DFT results

DFT-r2SCAN run on α-quartz silica [P3_221, trigonal], boron–magnesium defect pair (B(Si)–Mg(Si)), charge -1, C1 symmetry, local vibrational mode: the 4th highest of 4, in a phonon gap (remark: its lab check passed, but had no case like this; may lie within the host's longitudinal optical band) finished: isotopic shift Δν in the harmonic approximation (¹⁰B relative to ¹¹B at the B atom of the defect) = 6.3 cm⁻¹
r²SCAN with HSE06 band edges run on ferroelectric LiNbO3 [R3c], Zn on Nb's site, with the pure elements as reservoirs (remark: not checked against measurements) finished: defect formation energy with E_F halfway between the VBM and CBM = 7.78 eV, stable charge state q at midgap E_F = -3 e
r²SCAN with spin–orbit coupling + Boltzmann transport with a constant mean free path run on Lu4C7 [P21/c], r2SCAN structure, axes a < c < b (remark: the same calculation in r2SCAN missed its lab check; its Fermi surface is small, so slight doping could change this greatly; it has a gap, or nearly one, in some functional, so may be no metal; the mean Hall coefficient's sign depends on the scattering that is assumed; so anisotropic that a polycrystal's value can lie far from the mean) finished: orientation-averaged normal Hall coefficient at 295 K (low field, negative for n-type conduction) = 16.8 ×10⁻¹⁰ m³/C
rev-vdW-DF2 run on the reaction cyclo[C(CH2CH3)CH2CH2CHCH]* → EtCpH* + H* on Ni-terminated δ-Ni2Si(100) (axes b < a < c), EtCpH: 1-ethylcyclopentadiene finished: length of the breaking C-H bond in the transition state = 1.49 angstrom, magnitude of the imaginary vibrational wavenumber at the saddle point, slab kept rigid = 663 cm⁻¹, q_ads(TS), net Bader charge = -0.22 e, ΔE_ZPE‡ for the forward reaction = -0.13 eV
PBEsol ΔSCF on HSE06 geometries run on SiO2/Si3N4 interface model 2, Si atom (bonded to 3 N at 1.87 to 1.97 Å; 0.0 Å from the defect's centre; 2.3 Å into the amorphous Si3N4 from the interface) at a Si dangling bond (backed by three N) (charge -1; 2.3 Å into the amorphous Si3N4 from the interface) in a stack (remark: atoms' shifts narrowly missed their lab check; one small model of the interface; the frozen core made Si's shifts 12% too large in test molecules) finished: Si 2p binding energy shift relative to the average inside the defect-free amorphous Si3N4 = -1.72 eV, initial-state component of the Si 2p binding-energy shift, referenced to the average peak position inside the pristine a-Si3N4 = -1.59 eV, Si 2p CLS, screening part (ref. mean line inside defect-free a-Si3N4) = -0.13 eV
PBEsol ΔSCF on r²SCAN+rVV10 geometries run on hydroxylated rutile SnO2(110), with 4.7 terminal OH and 4.7 bridging OH per nm², Cl atom (in ClMoO2; bonded to Mo) of the adsorbed product of the step O-H* + MoO2Cl2 → O-MoO2Cl* + HCl, coverage 0.78 per nm² (remark: not checked against measurements; the product may have lower forms) finished: Cl 2p3/2 core-electron binding energy shift (ΔCEBE) relative to Cl bound to Mo in an isolated MoO2Cl2 molecule = -2.36 eV
r²SCAN molecular dynamics run on bare W(100) surface, one impact of a neutral 15 eV He atom, normal incidence, impact parameters 1.81 and 1.89 Å to two top-layer W atoms, slab at 0 K, depth measured from the topmost host atom, positive inward (remark: one trajectory, not a mean) finished: projectile depth at 301.3 fs = 6.57 angstrom
r²SCAN+rVV10 run on defective WZ AlN ([V_cation] = 2.08% of cation sites, [V_N] = 2.08% of N sites, mutually compensating), unstressed, Al47N47 simulation cell, polarization switching of 48 f.u. along the lowest unconstrained path identified (remark: not checked against measurements) finished: activation barrier for ferroelectric switching = 75.5 meV per formula unit
ωB97M-V/C-PCM//B3LYP-D4 run on Si(NH2)(NHSiH3)3 + H2SO4 → NH3 + Si(NHSiH3)3(OS(O)2(OH)) in aqueous solution, undissociated solutes at 1 mol L⁻¹ in pure water, no explicit solvent molecules (remark: checked against only a few measurements) finished: ΔG at 25 °C = -69.5 kJ mol⁻¹
optB88-vdW//rev-vdW-DF2 run on layer of adsorbed NH2 on Si-terminated ZrSi2(021) (lattice parameters c < a < b), in-plane cell area 0.92 nm² (remark: not checked against measurements) finished: ΔE_f per adsorbate at 1.1 nm^-2 vs. NH3(g) and H2(g), mean = -1.49 eV, ΔE_f per adsorbate at 4.4 nm^-2 vs. NH3(g) and H2(g), mean = -1.04 eV, ΔE_f per adsorbate at 6.6 nm^-2 vs. NH3(g) and H2(g), mean = -0.85 eV
DFT (LDA) run on NaCl-type AlN with Sc substituting 29.2% of the cations, cell and ions relaxed to zero stress, single Al34Sc14N48 SQS cell finished: a-axis lattice parameter = 4.156 angstrom
harmonic transition-state theory on rev-vdW-DF2 run on CH3CH2CHC_ads → CH3CHCHC_ads + H_ads step on the Ru/Si-terminated surface of CsCl-type RuSi(110) (remark: this method missed its lab check on barriers) finished: log10 of the rate constant of the forward reaction in s⁻¹ at 200 °C = -0.3, log10 of the rate constant of the forward reaction in s⁻¹ at 300 °C = 2.0, log10 of the rate constant of the forward reaction in s⁻¹ at 400 °C = 3.6, log10 k_b (s⁻¹ per site, unit coverages) at 300 °C = 3.5